DFT results

Formula	System	Functional	Remark	Quadrupole coupling C_Q of ¹⁷O [MHz]
amorphous InGaZnO4 of low density (5.53 g/cm³)	O atom (bonded to 1 In, 1 Ga and 1 Zn; 2.90 Å from the defect) at an O vacancy holding two H (charge +2; as one H on metal and a hydroxyl; the missing O was bonded to 3 In and 1 Ga; nearest metals Ga at 1.9 Å, In at 2.3 Å, In at 2.4 Å, In at 2.6 Å and In at 3.5 Å)	LAK on r2SCAN geometries	such values missed their lab check; a learned potential made the glass; includes a lasting rearrangement of the glass	5.25